Calculated properties

Q: What does r2SCAN give for beryllium calcium oxide (BeCaO2) (I-42d, No. 122) (+0.5% biaxial strain in the (001) plane)?
A: The median energy of the optical transitions is 10.12 eV, the energy relative to the unstrained cell is 0.383 meV/atom and the mean in-plane stress, positive in tension is 1.285 GPa.

Q: What does PBEsol give for lead zinc tin sulfide (Pb2ZnSn3S6) (C2/m, No. 12) (on the lattice of Pb2CdSn3S6)?
A: The median energy of the optical transitions is 2.653 eV.

Task: estimate the r2SCAN result for SiO2 (silica) (P6_322, No. 182) (-2.4% uniaxial strain along [11-20], other dimensions held).
Answer: median energy of the optical transitions 14.32 eV

Q: What does mBJ give for InAl2GaAs2Bi2 (Cm)?
A: The median energy of the optical transitions is 3.430 eV.

Task: estimate the BEEF-vdW result for tetragonal indium monotelluride (+2.4% uniaxial strain along [001], other dimensions held).
Answer: median energy of the optical transitions 2.762 eV, energy relative to the unstrained cell 2.904 meV/atom and uniaxial stress, positive in tension 1.093 GPa

Q: What does PBEsol give for sodium copper selenide (NaCuSe) (Cmme, No. 67) (+2% biaxial strain in the (001) plane, other dimensions held)?
A: The median energy of the optical transitions is 4.550 eV, the energy relative to the unstrained cell is 3.556 meV/atom and the mean in-plane stress, positive in tension is 1.227 GPa.

Task: estimate the PBEsol result for Ba2SH2 (I4/mmm) (on the lattice of Ra2SH2).
Answer: median energy of the optical transitions 5.396 eV

Q: What does HSE06+BSE give for anatase titanium dioxide (I4_1/amd, No. 141) (-0.5% uniaxial strain along [100])?
A: The median energy of the optical transitions is 5.894 eV.

Task: estimate the TASK result for CuAu-type In0.5Ga0.5As.
Answer: median energy of the optical transitions 4.626 eV

Task: estimate the PBEsol result for ordered Si1.5Ge0.5C3 (Cm, No. 8) (+2.4% uniaxial strain along [100]).
Answer: median energy of the optical transitions 6.607 eV, energy relative to the unstrained cell 9.177 meV/atom and uniaxial stress, positive in tension 12.34 GPa

Task: estimate the HSE06+BSE result for CoPS (cobalt phosphosulfide) (Pmn2_1, No. 31).
Answer: median energy of the optical transitions 3.930 eV

Task: estimate the mTASK result for KNiO6I (P312) (+2.4% uniaxial strain along [0001]).
Answer: median energy of the optical transitions 4.743 eV

Q: What does r2SCAN give for lanthanum scandium aluminum oxide (LaScAl2O6) (P-3m1, No. 164) (+1.5% uniaxial strain along [11-20])?
A: The median energy of the optical transitions is 9.616 eV, the energy relative to the unstrained cell is 0.946 meV/atom and the uniaxial stress, positive in tension is 1.842 GPa.

Q: What does HSEsol give for TlI-type tin monosulfide (+1.6% uniaxial strain along [010], other dimensions held)?
A: The median energy of the optical transitions is 3.066 eV.

Q: What does r2SCAN give for chalcopyrite silver aluminum selenide (+0.8% uniaxial strain along [110])?
A: The median energy of the optical transitions is 5.844 eV, the energy relative to the unstrained cell is 0.251 meV/atom and the uniaxial stress, positive in tension is 0.420 GPa.

Task: estimate the N12 result for copper cadmium indium sulfide (CuCd2InS4) (Cm, No. 8).
Answer: median energy of the optical transitions 4.921 eV

Q: What does PBEsol give for K2MgCl2I2 (I4/mmm, No. 139) (at 2 GPa)?
A: The median energy of the optical transitions is 7.896 eV.

Q: What does optPBE-vdW give for C2N2Te (Cmce)?
A: The median energy of the optical transitions is 6.738 eV.

Q: What does PBEsol give for Ga6As3P2Sb (Cm) (+1% uniaxial strain along [001])?
A: The median energy of the optical transitions is 2.931 eV, the energy relative to the unstrained cell is 0.754 meV/atom and the uniaxial stress, positive in tension is 1.125 GPa.

Task: estimate the r2SCAN result for hexagonal tungsten disilicide (P6_222, No. 180) (+2% uniaxial strain along [0001]).
Answer: median energy of the optical transitions 3.420 eV, energy relative to the unstrained cell 5.649 meV/atom and uniaxial stress, positive in tension 6.664 GPa

Task: estimate the LDA result for cinnabar cadmium telluride (P3_121, No. 152).
Answer: median energy of the optical transitions 3.189 eV

Q: What does r2SCAN give for Cu2B2S3Se (Pc, No. 7) (+3% uniaxial strain along [100])?
A: The median energy of the optical transitions is 5.598 eV, the energy relative to the unstrained cell is 6.832 meV/atom and the uniaxial stress, positive in tension is 5.060 GPa.

Q: What does HSE06+BSE give for CsIBr6 (R-3, No. 148)?
A: The median energy of the optical transitions is 4.944 eV.

Q: What does HSE06 give for tantalum rhenium telluride (TaReTe4) (Pmma, No. 51)?
A: The median energy of the optical transitions is 3.499 eV.

Q: What does HSE06 give for BeZn3TeS3 (Imm2, No. 44) (Cm order with 42% unlike pairs)?
A: The median energy of the optical transitions is 6.849 eV.

Q: What does r²SCAN+D3(BJ) give for W2MoS2Se2Te2 (P3m1, No. 156) (-3% biaxial strain in the (0001) plane)?
A: The median energy of the optical transitions is 3.759 eV, the energy relative to the unstrained cell is 30.02 meV/atom and the mean in-plane stress, positive in tension is -7.686 GPa.

Task: estimate the LAK result for B4BiAsSb2 (Amm2, No. 38) (-0.8% biaxial strain in the (001) plane).
Answer: median energy of the optical transitions 5.246 eV

Task: estimate the rev-vdW-DF2 result for WSBr4 (tungsten thiotetrabromide) (P-1, No. 2).
Answer: median energy of the optical transitions 3.067 eV

Q: What does PBEsol give for Cu2ZnSiSe4 (Pmn21) (at 2 GPa)?
A: The median energy of the optical transitions is 4.388 eV.

Task: estimate the OFR2 result for InGeP (P3m1, No. 156) (on the lattice of AlGeP).
Answer: median energy of the optical transitions 4.212 eV

Task: estimate the optPBE-vdW result for Mg2Hg2Zn3CdS8 (Pm).
Answer: median energy of the optical transitions 5.632 eV

Task: estimate the mTASK result for InGaAl4Sb4P2 (Cm, No. 8).
Answer: median energy of the optical transitions 5.090 eV